Computed values

amorphous In-Ga-Zn oxide (In:Ga:Zn = 2:1:3), O atom (bonded to 1 In and 3 Zn; 2.47 Å from the defect) at an O vacancy holding one H (charge +1; as H on metal; the missing O was bonded to 1 Ga and 2 Zn; nearest metals Ga at 1.8 Å, Zn at 1.9 Å, Zn at 2.1 Å, Zn at 2.9 Å and Ga at 3.3 Å)
functional: DFT-r2SCAN
remark: such values missed their lab check; a learned potential made the glass
quadrupole coupling C_Q of ¹⁷O: 1.63 MHz
field-gradient asymmetry η: 0.89

amorphous InGaZnO4 of low density (4.75 g/cm³), O atom (bonded to 2 In, 1 Ga and 1 Zn; to 1 In, 1 Ga and 1 Zn without the defect; 3.23 Å from the defect) at an O vacancy (charge 0; the missing O was bonded to 2 In and 1 Ga; nearest metals Ga at 1.4 Å, In at 2.0 Å, In at 2.0 Å, Ga at 3.1 Å and Zn at 3.1 Å)
functional: DFT-r2SCAN
remark: such values missed their lab check; a learned potential made the glass
quadrupole coupling C_Q of ¹⁷O: 3.65 MHz
field-gradient asymmetry η: 0.68

amorphous multicomponent oxide with In, Ga and Zn cations in a mole ratio of 1:2:1, O atom (neighbours Ga at 1.79 Å (which has 4 O), In at 2.03 Å (4 O), Zn at 2.12 Å (4 O); 2.84 Å from the defect) at interstitial H (charge -1; as H on metal; nearest metals Ga at 1.7 Å, In at 2.1 Å, Zn at 3.5 Å, Ga at 3.6 Å and Ga at 3.8 Å)
functional: HSE06 on r²SCAN geometries
remark: such values missed their lab check; a learned potential made the glass; usually not the lowest form at this charge; includes a lasting rearrangement of the glass
quadrupole coupling C_Q of ¹⁷O: 4.77 MHz
field-gradient asymmetry η: 0.84

amorphous In-Zn oxide (In:Zn = 2:1), O atom (bonded to 2 In and 2 Zn; 3.20 Å from the defect) at an O vacancy (charge 0; the missing O was bonded to 4 In; nearest metals In at 1.7 Å, In at 2.4 Å, In at 2.5 Å, In at 2.8 Å and Zn at 3.7 Å)
functional: DFT-r2SCAN
remark: such values missed their lab check; a learned potential made the glass; includes a lasting rearrangement of the glass; the sign means little, as η is near 1
quadrupole coupling C_Q of ¹⁷O: -1.23 MHz
field-gradient asymmetry η: 0.96

a-Ga-Zn-O (cation ratio Ga:Zn = 1:1), O atom (bonded to 2 Ga and 1 Zn; 3.55 Å from the defect) at interstitial H (charge -1; as a hydroxyl; nearest metals Ga at 2.4 Å, Ga at 2.6 Å, Zn at 2.7 Å, Ga at 2.8 Å and Ga at 2.8 Å)
functional: LAK on r²SCAN geometries
remark: such values missed their lab check; a learned potential made the glass; metals trap two of the electrons
quadrupole coupling C_Q of ¹⁷O: 5.48 MHz

a-Ga-Zn-O (cation ratio Ga:Zn = 5:1), O atom (bonded to 3 Ga; 2.25 Å from the defect) at interstitial H (charge -1; as a hydroxyl; nearest metals Ga at 2.4 Å, Ga at 2.5 Å, Ga at 2.8 Å, Ga at 3.0 Å and Ga at 3.2 Å)
functional: DFT-r2SCAN
remark: such values missed their lab check; a learned potential made the glass; metals trap two of the electrons; includes a lasting rearrangement of the glass
quadrupole coupling C_Q of ¹⁷O: 4.53 MHz
field-gradient asymmetry η: 0.56

amorphous multicomponent oxide with In, Ga and Zn cations in a mole ratio of 1:1:2, O atom (bonded to 1 In, 1 Ga and 1 Zn; 1.57 Å from the defect) at interstitial H (charge +1; as a hydroxyl; nearest metals Ga at 2.5 Å, Zn at 2.6 Å, Ga at 2.7 Å, In at 2.7 Å and In at 2.8 Å)
functional: DFT-r2SCAN
remark: such values missed their lab check; a learned potential made the glass; includes a lasting rearrangement of the glass; the sign means little, as η is near 1
quadrupole coupling C_Q of ¹⁷O: 3.09 MHz
field-gradient asymmetry η: 0.91

a-Ga-Zn-O (cation ratio Ga:Zn = 1:2), O atom (bonded to 1 Ga and 3 Zn; to 1 Ga and 2 Zn without the defect; 3.47 Å from the defect) at interstitial H (charge -1; as a hydroxyl; nearest metals Ga at 2.4 Å, Ga at 2.5 Å, Zn at 2.8 Å, Ga at 2.8 Å and Zn at 3.3 Å)
functional: LAK on r²SCAN geometries
remark: such values missed their lab check; a learned potential made the glass; it may ionize in a larger cell; metals trap two of the electrons, and in HSE06 such forms are almost never as stable as charge +1; includes a lasting rearrangement of the glass
quadrupole coupling C_Q of ¹⁷O: -1.84 MHz

amorphous multicomponent oxide with In, Ga and Zn cations in a mole ratio of 3:1:1, O atom (bonded to 3 In and 1 Zn at 1.93 to 2.22 Å), defect-free, quenched sample 5
functional: DFT-r2SCAN
remark: such values missed their lab check; a learned potential made the glass
quadrupole coupling C_Q of ¹⁷O: -2.13 MHz
field-gradient asymmetry η: 0.40

a-In-Ga-O (cation ratio In:Ga = 1:2), O atom (bonded to 2 In and 1 Ga; 2.82 Å from the defect) at interstitial H (charge -1; as H on metal; nearest metals Ga at 1.8 Å, In at 2.1 Å, In at 2.4 Å, In at 3.3 Å and Ga at 3.5 Å)
functional: HSE06 on r²SCAN geometries
remark: such values missed their lab check; a learned potential made the glass; usually not the lowest form at this charge; includes a lasting rearrangement of the glass
quadrupole coupling C_Q of ¹⁷O: 6.31 MHz

amorphous multicomponent oxide with In, Ga and Zn cations in a mole ratio of 2:3:1, O atom (bonded to 1 In, 1 Ga and 1 Zn at 1.81 to 2.08 Å), defect-free, quenched sample 7
functional: HSE06 on r²SCAN geometries
remark: such values missed their lab check; a learned potential made the glass
quadrupole coupling C_Q of ¹⁷O: -5.40 MHz

amorphous In-Ga-Zn oxide (In:Ga:Zn = 5:1:3), O atom (bonded to 3 In and 1 Zn; 2.79 Å from the defect) at an O vacancy (charge +2; the missing O was bonded to 2 In and 2 Zn; nearest metals In at 2.1 Å, Zn at 2.4 Å, In at 2.5 Å, Zn at 2.7 Å and Zn at 2.9 Å)
functional: HSE06 on r²SCAN geometries
remark: such values missed their lab check; a learned potential made the glass; includes a lasting rearrangement of the glass; the sign means little, as η is near 1
quadrupole coupling C_Q of ¹⁷O: 2.62 MHz

amorphous In-Ga-Zn oxide (In:Ga:Zn = 1:3:2), O atom (bonded to 1 In, 1 Ga and 2 Zn; 3.85 Å from the defect) at interstitial H (charge -1; as a hydroxyl; nearest metals Ga at 2.3 Å, Zn at 2.5 Å, Zn at 3.0 Å, In at 3.2 Å and Zn at 3.4 Å)
functional: DFT-r2SCAN
remark: such values missed their lab check; a learned potential made the glass; metals trap two of the electrons, and in HSE06 such forms are almost never as stable as charge +1
quadrupole coupling C_Q of ¹⁷O: 3.84 MHz
field-gradient asymmetry η: 0.89

amorphous In-Ga-Zn oxide (In:Ga:Zn = 3:2:1), O atom (bonded to 3 In; 2.99 Å from the defect) at an O vacancy (charge +2; the missing O was bonded to 4 In; nearest metals In at 2.3 Å, In at 2.4 Å, In at 2.6 Å, In at 2.7 Å and Ga at 3.3 Å)
functional: DFT-r2SCAN
remark: such values missed their lab check; a learned potential made the glass; the structure isn't a minimum in HSE06
quadrupole coupling C_Q of ¹⁷O: 5.14 MHz
field-gradient asymmetry η: 0.17

a-In-Ga-O (cation ratio In:Ga = 1:5), O atom (bonded to 3 Ga; 3.56 Å from the defect) at an O vacancy holding two H (charge +2; as one H on metal and a hydroxyl; the missing O was bonded to 1 In and 2 Ga; nearest metals Ga at 1.8 Å, Ga at 1.9 Å, In at 2.5 Å, Ga at 3.2 Å and Ga at 3.6 Å)
functional: HSE06 on r²SCAN geometries
remark: such values missed their lab check; a learned potential made the glass
quadrupole coupling C_Q of ¹⁷O: 5.64 MHz

amorphous multicomponent oxide with In, Ga and Zn cations in a mole ratio of 1:1:4, O atom (of a hydroxyl; neighbours Zn at 2.03 Å (which has 4 O), Zn at 2.12 Å (5 O), In at 2.14 Å (5 O); H at 0.995 Å; 1.0 Å from the defect) at interstitial H (charge +1; as a hydroxyl; nearest metals Zn at 2.4 Å, Zn at 2.4 Å, Zn at 2.4 Å, Zn at 2.6 Å and In at 2.7 Å)
functional: HSE06 on r²SCAN geometries
remark: such values missed their lab check; a learned potential made the glass; includes a lasting rearrangement of the glass
quadrupole coupling C_Q of ¹⁷O: -4.62 MHz
field-gradient asymmetry η: 0.75